Within rev-vdW-DF2, BCl3(ads) on clean Ir(111) (coverage 0.98 per nm², intact) (remark: at best metastable, as a reacted form is lower in r2SCAN+rVV10) is found to have a shortest B(adsorbate)-Ir(surface) bond length of 2.13 Å.